Calculated properties

gaseous HfCl3⁻, singlet, anion of: hafnium trichloride by ωB97X-D3(BJ) -> Hirshfeld charge q(Hf) -0.03 e, net charge on each Cl atom from Hirshfeld population analysis -0.33 e
CH3CH2CH3(ads) → CH3CH2CH2(ads) + H(ads) on the W(110) surface by optB88-vdW//rev-vdW-DF2 (remark: not checked against measurements) -> ΔE_r (each adsorbed species calculated separately) -0.60 eV
a free-standing (110) film of 8 cation layers cut from monoclinic (P21/c) ZrO2, with 3 × (O replaced by NH) on each face per 39 Å² cell by r2SCAN+rVV10 (remark: not checked against measurements) -> percent change in the distance between cation planes 1 and 2 with respect to the bulk (counting inward from each surface and averaging the two) -9.9 %, percent change in the distance between cation planes 2 and 3 with respect to the bulk (counting inward from each surface and averaging the two) 2.0 %, percent change in the distance between cation planes 3 and 4 with respect to the bulk (counting inward from each surface and averaging the two) -2.4 %, percent change in the distance between cation planes 4 and 5 with respect to the bulk (counting inward from each surface and averaging the two) 1.5 %
Al8Mo3 [C2/m], anti-site disordering, long-range order parameter S = 0.01, with 1 fully ordered and 0 fully disordered by r2SCAN on PBEsol geometries (remark: a cell changed shape, which a film might not allow) -> density of states at the Fermi level 0.49 states/(eV atom), energy per atom relative to the perfect crystal 0.275 eV atom⁻¹
diamond-cubic germanium [Fd-3m], Ru_Ge, most favourable atomic arrangement for each defect charge by HSE06 -> algebraically smallest eigenvalue of P_ij, the elastic dipole tensor, in the -1 charge state with E_F at the valence-band edge (positive if the crystal expands) -4.2 eV, median eigenvalue of P_ij for q = -1 and E_F = E_v (positive = lattice expansion) -3.4 eV, largest elastic dipole eigenvalue at charge -1, Fermi energy at the valence-band maximum (positive if the lattice expands) 3.4 eV
reduced-density amorphous InGaZnO4 (ρ = 5.24 g cm⁻³), Zn atom (bonded to 3 O; to 4 O without the defect; 2.59 Å from the defect) at an O vacancy holding two H (charge +2; as one H on metal and a hydroxyl; the missing O was bonded to 2 Ga and 1 Zn; nearest metals Ga at 1.9 Å, Ga at 1.9 Å, Zn at 2.6 Å, In at 3.6 Å and Ga at 3.8 Å) by r2SCAN (remark: such values missed their lab check; a learned potential made the glass) -> nuclear quadrupole coupling constant C_Q of ⁶⁷Zn 53.2 MHz, electric field gradient asymmetry parameter 0.28
SiO2/Al0.25Ga0.75N stack with interfaces on the polar Al0.25Ga0.75N faces, N atom (bonded to 1 Si at 1.82 Å and 3 Ga at 1.94 to 1.95 Å; 0.7 Å into the Al0.25Ga0.75N from the interface at the N face (000-1) of Al0.25Ga0.75N) in a stack by PBEsol ΔSCF on HSE06 geometries (remark: atoms' shifts narrowly missed their lab check; one small model of the interface) -> N 1s BE shift (reference: mean peak position inside the Al0.25Ga0.75N) 0.37 eV, initial-state component of the nitrogen 1s chemical shift from the mean peak position inside the Al0.25Ga0.75N 0.10 eV, final-state (relaxation) component of the N 1s chemical shift referenced to the mean peak position inside the Al0.25Ga0.75N 0.27 eV
gas-phase oxidative addition Ru(PhEt) + H2O → RuH(PhEt)(OH), PhEt: ethylbenzene by PBE0-D3(BJ)//ωB97X-D3(BJ) (ωB97X-V for some structures) (remark: the same calculation in ωB97M-V missed its lab check on activation energies) -> activation enthalpy ΔH‡ at 298 K for the triplet pathway from isolated reactants 32.2 kJ mol⁻¹
Al(CH3)2* + MoCl5* → Al(CH3)2Cl* + MoCl4* on Mo(321) by r2SCAN+rVV10//rev-vdW-DF2 (remark: this method puts whole depositions too far uphill) -> ΔE_r (each adsorbed species calculated separately) -0.58 eV
bare α-Al2O3(0001), surface Al atom (bonded to 3 O, and to I of the adsorbate; 0.4 Å above the adsorbate-free surface's top heavy atom; one of 3 alike) beside reacted TiI4 (split into I3Ti (on Al and O) and I (on Al)), coverage 0.73 per nm² by r2SCAN on r2SCAN+rVV10 geometries (remark: other products may be lower) -> Al Bader charge (ground state) 2.44 e, Bader charge on core-ionised Al, counting the hole's positive charge 2.69 e
gaseous Ge(NH2)4 by PBE0-D3(BJ) -> R(Ge-N), central atom-ligand 1.826 angstrom, intrinsic atomic orbital charge on the central Ge 1.39 e, QTAIM charge on the central Ge 2.21 e
monoclinic hafnium dioxide, As_Hf, charge 0, spin 1/2, about C1 symmetry, nucleus: O with 3 Hf at 2.13 to 2.23 Å and 1 As at 2.28 Å, 2.28 Å from the atom with the most spin by DD-PBE0 on HSE06 geometries (remark: this charge is never the stable one) -> ¹⁷O A_iso -40.6 MHz, ¹⁷O dipolar hyperfine coupling T (A∥ = a_iso + 2T) -20.5 MHz, oxygen-17 quadrupole coupling constant (QCC) -2.39 MHz, spin density integrated over the atom's Voronoi cell 0.129 electrons
m-phase HfO2 (P21/c) with a titanium content of 6.25% of all cations, -2% biaxial strain relative to the polar phase's (001) plane, lowest-energy orientation for this phase, one Hf30Ti2O64 SQS cell by LDA (remark: not checked against measurements) -> shortest cell edge in the pseudocubic setting 4.859 angstrom, intermediate edge length of the pseudocubic cell 5.067 angstrom, longest edge of the pseudocubic cell 5.276 angstrom
Al(CH3)2* + RhCl(CO)2* → Al(CH3)2Cl* + Rh(CO)2* on Rh(111) by optB88-vdW//rev-vdW-DF2 (remark: the same calculation in rev-vdW-DF2 missed its lab check) -> activation energy E_a (reference: reactants adsorbed separately) 0.30 eV
gas-phase reaction SiH3OCH(CH3)2 → SiH3OCHCH3 + CH3 by a collision-limit estimate on ωB97M-V//PBE0-D3(BJ) with Lindemann falloff (remark: not checked against measurements) -> log10 of the upper limit to the rate constant in s⁻¹ at 300 °C in 100 Pa of N2 -13.8
heavily doped β-Ga2O3 (C2/m) in which Cl occupies 1.67% of the O positions (N_Cl = 9.5×10²⁰ cm⁻³), periodic array of neutral dopants, site beside 3 Ga (1 of them tetrahedral), at the undoped r2SCAN lattice, no spin-orbit coupling by r2SCAN (remark: not checked against measurements) -> Fermi level position above the conduction band edge of the undoped host in the rigid-band approximation (RBA) at the same electron count 1.043 eV, g(E_F) of the undoped host in the rigid-band model at equal electron concentration 1.7e+21 per eV per cm³
a-SiO2 with an OH site density of 4.1 sites/nm², reaction O-H* + Al(iBu)3 → O-Al(iBu)2* + isobutane (Al(iBu)3 = triisobutylaluminium), surface cell area 1.45 nm², p = 10 Pa by transition-state theory on r2SCAN+rVV10 (remark: this method missed its lab check on sticking probabilities; one patch of a glass that a learned potential made; the reference surface relaxed to a lower form; the slab has a lower form) -> log10 k_r (reverse reaction, k_r in s⁻¹) at 250 °C -4.7, log10 of the reaction probability per surface collision at 250 °C 0.0
gaseous WOI2⁺, doublet, cation of: diiodooxotungsten by ωB97X-D3(BJ) -> zero-point energy 0.126 eV
clean Cu(111) surface, surface Cu atom (bonded to 9 Cu, and to O of the adsorbate; 0.1 Å above the adsorbate-free surface's top heavy atom) beside reacted SOCl2 (split into OS (on Cu) and 2 × Cl (on Cu)), at a coverage of 1.14/nm² by PBEsol ΔSCF on r2SCAN+rVV10 geometries (remark: other products may be lower) -> Cu 2p3/2 core-level binding energy (CLBE, Fermi-level reference, aligned to one measured peak) 932.52 eV, XPS chemical shift of Cu 2p3/2 from the substrate component -0.29 eV
polar orthorhombic Hf0.5Zr0.5O2 (space group 29) with a cation-site Te fraction of 3.12%, stress-free, one Zr16Hf15TeO64 SQS, monodomain, 1 = long axis, 3 = polarization direction with fluorite as the nonpolar reference by r2SCAN+rVV10 -> clamped-ion piezoelectric constant e33 0.65 C/m², e33^int -1.98 C/m², unrelaxed-ion elastic constant C33 432 GPa
amorphous In-Ga-Zn-O (In:Ga:Zn = 2:2:1), In atom (bonded to 6 O; 2.67 Å from the defect) at interstitial H (charge +1; as a hydroxyl; nearest metals Ga at 2.3 Å, Ga at 2.5 Å, Ga at 2.6 Å, In at 2.7 Å and In at 3.5 Å) by LAK on r2SCAN geometries (remark: such values missed their lab check, which had only other elements; a learned potential made the glass; includes a lasting rearrangement of the glass) -> nuclear quadrupole interaction constant C_Q(¹¹⁵In) -180 MHz
Ca5Hg3 [I4/mcm], r2SCAN-relaxed structure by r2SCAN -> ρ₀λ product along a (constant mean free path approximation) 24.6 ×10⁻¹⁶ Ω m², ρλ along the c axis at constant λ 18.3 ×10⁻¹⁶ Ω m², resistivity × mean free path (constant MFP, based on direction-averaged conductivity) 22.1 ×10⁻¹⁶ Ω m²
the reaction Al(C2H5)2Cl* → Al(C2H5)Cl* + C2H5* on Al/Sc-terminated Al3Sc(111) by optB88-vdW//rev-vdW-DF2 (remark: the same calculation in rev-vdW-DF2 missed its lab check) -> reaction barrier measured from the adsorbed reactant 0.56 eV, energy of the activated complex relative to the reactant in the gas phase -1.20 eV
aqueous [Ag(S2O3)2]³⁻ ion, linear, singlet, ligand bound by 2 S; ligand, in any protonation state: thiosulfate by ωB97M-V/SMD//B3LYP-D4 with no outer waters -> intrinsic atomic orbital partial charge on silver 0.51 e, average net charge per S2O3 ligand from IAO population analysis -1.75 e
coincidence interface of B20 CoSi(001) with Ru(0001), 5:15 coincidence cell, rotation angle 11.6°, Ru strained by 2.5% and -1.4% by RPBE (remark: the same calculation in r2SCAN missed its lab check; an idealized interface; the interface was relaxed in a higher electronic state; its electronic or magnetic state is unsure) -> interfacial adhesion energy 3.06 J m-2
the reaction CHC* → CH* + C* on Al/Co-terminated CoAl(110) by RPBE//rev-vdW-DF2 -> reaction barrier measured from the adsorbed reactant 1.70 eV
SiCl* + H* → HCl* + Si* on Ru(0001) by r2SCAN+rVV10//rev-vdW-DF2 (remark: not checked against measurements) -> ΔE_r (each adsorbed species calculated separately) 1.76 eV
amorphous HfO2 on amorphous Al2O3, Hf atom (bonded to 6 O at 2.04 to 2.24 Å; 2.3 Å from the defect's centre; 3.7 Å into the amorphous HfO2 from the interface) at an O vacancy (charge +1; spin moment 1 μB; 4.1 Å into the amorphous HfO2 from the interface) in a stack by PBEsol ΔSCF on HSE06 geometries (remark: atoms' shifts narrowly missed their lab check; one small model of the interface; includes a wider rearrangement of the stack; the frozen core made Hf's shifts 21% too large in test molecules) -> initial-state component of the Hf 4f binding-energy shift, referenced to the average peak position inside the pristine a-HfO2 0.13 eV
reaction Ti(N(CH3)2)2(NH2)Cl2* → Ti(N(CH3)2)2(NH2)Cl* + Cl* on N/Ti-terminated TiN(100) by optB88-vdW//rev-vdW-DF2 (remark: the same calculation in rev-vdW-DF2 missed its lab check) -> reaction barrier measured from the adsorbed reactant 0.56 eV
amorphous In-Ga-Zn-O (In:Ga:Zn = 5:1:6), O atom (bonded to 2 In and 2 Zn; 2.77 Å from the defect) at interstitial H (charge +1; as a hydroxyl; nearest metals Zn at 2.6 Å, Zn at 2.6 Å, In at 2.6 Å, Zn at 2.8 Å and Zn at 2.8 Å) by LAK on r2SCAN geometries (remark: such values missed their lab check; a learned potential made the glass; includes a lasting rearrangement of the glass) -> nuclear quadrupole coupling constant C_Q of ¹⁷O -1.91 MHz
(100) silicon substrate, originally bare with buckled dimers in a p(2×2) pattern, that has taken up 1.7 × 10¹⁴ HF/cm², recoil ejection of F from the surface, outermost F coordinated to 1 Si of the surface, kicked straight out along the normal, lateral cell area 1.18 nm², 0 K by r2SCAN (remark: this method missed its lab check on differences between elements' cohesive energies) -> ΔE for removal of neutral F to infinity (all atoms frozen) 5.80 eV
amorphous In-Ga-Zn-O (In:Ga:Zn = 1:3:6), Ga atom (bonded to 4 O; 2.94 Å from the defect) at interstitial H (charge -1; as H on metal; nearest metals Ga at 1.6 Å, In at 2.4 Å, Zn at 2.9 Å, Ga at 2.9 Å and Ga at 3.0 Å) by r2SCAN (remark: not checked against measurements; a learned potential made the glass; usually not the lowest form at this charge; without the cell's charged background, about 0.2 eV higher per unit of positive charge; with the core hole its sign may differ) -> ΔE_B(Ga 1s, initial state) with respect to the pristine-film Ga average -0.28 eV, Ga 1s binding energy shift in the initial-state approximation, relative to the same atom without the defect 0.09 eV